Computed values

Q: What does r2SCAN+D3(BJ) give for trigonal ordered NbMoS2.5Se1.5 (P3m1) (3 GPa)?
A: The unit cell dimension a is 3.307 Å, the density ρ is 5.861 g/cm^3, the average nearest-neighbor distance ⟨dNN⟩ is 2.463 Å and the average distance from the Mo site to its 6 nearest neighbors is 2.449 Å.

Q: What does r2SCAN give for monoclinic TaTiSi4 (P2/c) (ε_biax = +1.5% in the (100) plane)?
A: The unit cell dimension a is 4.784 Å, the cell parameter along the b axis is 8.417 Å, the unit cell dimension c is 4.991 Å, the density ρ is 6.502 g/cm^3, the average nearest-neighbor distance ⟨dNN⟩ is 2.548 Å and the minimum distance from Ta to its nearest neighbors is 2.595 Å.